Simulation summary

With DFT-HSE06, we obtain for Ni5GaP (P4/mmm) (-1% biaxial strain in the (100) plane) a theoretical band gap of 0.00 eV.